| crystal | symmetry | case | theory | calculated band gap Eg [eV] |
|---|---|---|---|---|
| ordered Cd₀.₂₅Zn₀.₇₅Se₀.₇₅Te₀.₂₅ | P3m1 | - | DD-RSH-CAM | 1.79 |
| Sr₄Ag₃AuBi₄ | Cm | - | HSE03+SOC | 0.00 |
| GaNbO₄ | F-43m | - | DSH | 9.23 |
| NaAg₄Cl₅ | I4/mmm | - | HSE06 | 2.66 |
| Pb₃Se₂Te | P-3m1 | - | HSE06 | 0.80 |
| PNO2F6 | C2/m | at 3 GPa | HISS | 7.15 |
| Hf₂Zr₂As | P-3m1 | - | HSE06 | 0.00 |
| SrBi₂In₂O₇ | R32 | - | DD-r2SCANH | 5.31 |